DFT results

| Crystal | Space group | System | Method | Unit-cell edge length a [Å] | Lattice parameter c [Å] | ⟨d⟩ from the doped site to its 12 NNs [Å] | Change in cell volume per atom [%] |
|---|---|---|---|---|---|---|---|
| FeNi5P | P4/mmm, tetragonal | Ru on the Fe site, 1-in-4 replacement | r2SCAN | 3.575 | 6.196 | 2.533 | 0.965 |